orthorhombic (Pca2_1) Hf<sub>0.5</sub>Zr<sub>0.5</sub>O<sub>2</sub>(001) ferroelectric capacitor with N-terminated TiN(111) electrodes at zero bias, 8 cation planes thick, ordered alloy, rock-salt TiN strained to fit the film, abrupt single-domain model, polarization counted from cubic fluorite, with 1 O removed for each outermost cation at its top interface, polarized toward the top interface, at the interface that the polarization points toward
functional: r2SCAN+rVV10
remark: not checked against measurements; an electrode reconstructed; the film reconstructed here
N<sub>contacts</sub>/A for Zr(film)–N(electrode): 11.4 per nm²
shortest contact distance between film Zr and electrode N atoms: 2.05 angstrom
average length of interfacial contacts between Zr atoms of the film and N atoms of the electrode: 2.20 angstrom
N<sub>contacts</sub>/A for Hf(film)–N(electrode): 11.4 per nm²
shortest contact distance between film Hf and electrode N atoms: 2.05 angstrom
average length of interfacial contacts between Hf atoms of the film and N atoms of the electrode: 2.20 angstrom